Calculated properties

Formula  Symmetry  Theory  Cell volume per atom [Å³ per atom]
tetragonal Cu3Ni  I4/mmm, tetragonal  r²SCAN  11.1
orthorhombic Au4Ca3La3  Amm2, orthorhombic  r²SCAN  28.6
orthorhombic AgAs2La  Fmm2, orthorhombic  r²SCAN  22.8
tetragonal Ru2ScV  P4/mmm, tetragonal  r²SCAN  14.7
Sc3Mo2Ge4  Pnma  r²SCAN  17.3
monoclinic C14H12Cl2Cu2N6  C2/c, monoclinic  r2SCAN+rVV10  9.9
tetragonal Ga3MnPt4Y2  P-4m2, tetragonal  r²SCAN  18.3
Ta5Nb5Ir2  C2/m  r²SCAN  17.2